First-principles data

We ran r²SCAN ΔSCF on r²SCAN+rVV10 geometries on an Al atom (in C2H6Al; bonded to 2 C, and to 2 O of the surface) of the adsorbed product of the step O-SiMe3* + Al2Me6 → O-Al2Me5* + SiMe4 (earlier: SiMe3(NMe2) binds at O-H and loses NMe2 as HNMe2) on hydroxyl-covered (0001) face of alpha-Al2O3 bearing 15.3 bridged OH groups per square nanometre (adsorption density 0.73 nm⁻²) (remark: its lab check passed, but had no case like this; its calibration, in a metal, may not carry over; the product may have lower forms) and found that its core-level Al 2p3/2 binding energy (from the vacuum level of the adsorbate-free surface, calibrated to one measured line) is 77.40 eV.